| formula | space group | case | method | remark | substitution energy E_sub [eV] |
|---|---|---|---|---|---|
| ZrS₃ | P2₁/m | tellurium on the zirconium site, 1 out of 8 | HSE06+D3(BJ) | - | 6.68 |
| TlSn2Br5 | Fmmm | Ge substituting for Sn, 1 in 8 | PET-OMat-S (machine-learned potential) | - | 0.61 |
| 4H-Ge | - | substitutional palladium dopant (site 2 of 2), 1 out of 32 | optB88-vdW | doubtful: it includes the strain energy of another functional's geometry | 0.49 |
| As₂O₃ | - | germanium on the arsenic site (site 2 of 2) in a sheet, 1 out of 8 | r2SCAN | - | 0.51 |
| La₆RhSb₂ | P31m | lead on the antimony site, 1 out of 6 | PBEsol | - | 1.27 |
| tetradymite-type Sb₂SeTe₂ | - | molybdenum on the antimony site, 1 out of 14 | mBEEF | doubtful: it includes the strain energy of another functional's geometry | 0.21 |
| Hf₆N₂O | P-31m | selenium on the nitrogen site, 1 out of 6 | vdW-DF3-opt1 | - | 3.60 |
| Bi₃Te₂S | P-3m1 | aluminum on the bismuth site (next to 3 S), 1 out of 18 | optB88-vdW | doubtful: it includes the strain energy of another functional's geometry | -0.91 |
| Mg6GaSn | P4/mmm | Al substituting for Sn, 1 in 8 | r2SCAN | - | 0.61 |
| GeS2 | P42/nmc | Ru substituting for Ge, 1 in 8 | mBEEF | doubtful: it includes the strain energy of another functional's geometry | 1.86 |
| Bi₂Sb₄Te₉ | P3m1 | tin on the antimony site (site 2 of 4), 1 out of 12 | rVV10 | - | -0.12 |
| orthorhombic Cu₂GeSe₃ | Imm2 | platinum on the germanium site, 1 out of 5 | r2SCAN | - | 0.71 |
| double perovskite Ba₂CdWO₆ | - | lithium on the cadmium site, 1 out of 4 | LDA | doubtful: it includes the strain energy of another functional's geometry | -0.17 |
| SiSSe | P-1 | arsenic on the sulfur site, 1 out of 12 | LDA | doubtful: it includes the strain energy of another functional's geometry | 2.22 |
| La₄Ge₃ | I-43d | silicon on the germanium site, 1 out of 12 | MS-PBEl | doubtful: it includes the strain energy of another functional's geometry | 0.49 |
| TaWSi | Pnma | molybdenum on the tantalum site, 1 out of 8 | r²SCAN+SOC | - | 0.85 |
| ZrNiInSe₃ | Cmcm | cobalt on the nickel site, 1 out of 6 | PET-OMat-S (machine-learned potential) | - | 0.24 |
| Ru2CoNiAl4 | P4/mmm | Pd substituting for Ru (site 1 of 2), 1 in 8 | MS-PBEl | doubtful: it includes the strain energy of another functional's geometry | -0.29 |
| Zn₆SeTe₅ | Cm | aluminum on the zinc site (site 3 of 6), 1 out of 18 | r²SCAN+rVV10 | doubtful | 1.21 |
| LaPt2Ga | Pnma | Pd substituting for Pt (5-fold site), 1 in 16 | PET-MAD-S 1.6 (machine-learned potential) | - | 0.45 |
| Hf2Zr2VS10 | C2/m | Ga substituting for Zr, 1 in 4 | r²SCAN+D3(BJ) | - | 4.32 |
| Ba₃LaTa₂O₉ | P-3m1 | niobium on the tantalum site, 1 out of 6 | PET-OMAD-S (machine-learned potential) | - | 0.34 |
| SrPdSn₃ | I4mm | calcium on the strontium site, 1 out of 5 | r²SCAN+SOC | doubtful: it includes the strain energy of another functional's geometry | 0.54 |
| Ba₂Bi | I4/mmm | tin on the bismuth site, 1 out of 10 | MACE-MPA-0 (machine-learned potential) | - | 0.79 |
| MgSc₂Ni | P4/mmm | lead on the magnesium site, 1 out of 8 | HSE06 | - | -1.23 |
| ilmenite NiTiO₃ | - | lead on the nickel site, 1 out of 8 | HSE06 | not the ground state | 2.77 |
| Fe11Si5 | Pm-3m | As substituting for Fe (next to 8 Fe), 1 in 22 | PBEsol | - | 0.52 |
| GeP | - | Se substituting for P in a sheet, 1 in 24 | PET-MAD-S 1.6 (machine-learned potential) | - | 0.06 |
| Ti₅S₄ | I4/m | chlorine on the sulfur site, 1 out of 12 | LDA | doubtful: it includes the strain energy of another functional's geometry | 1.05 |
| Y₄Bi₃ | I-43d | cadmium on the bismuth site, 1 out of 12 | optB88-vdW | doubtful: it includes the strain energy of another functional's geometry | 1.33 |
| Ba₂Sr₃InGa₅ | P-6m2 | yttrium on the strontium site (14-fold site), 1 out of 12 | HSE06 | - | -0.05 |
| Zr₄FeNi | I422 | copper on the nickel site, 1 out of 4 | r²SCAN-L | doubtful: it includes the strain energy of another functional's geometry | 0.72 |